crystal	symmetry	system	functional	calculated band-gap energy [eV]
tetrataenite (FeNi)	-	+1% biaxial strain in the (001) plane, other dimensions held	DFT (PBE)	0.00
magnesium cadmium zinc oxide MgCdZn$_{2}$O$_{4}$	P3m1	-	HSE06@PBE	2.04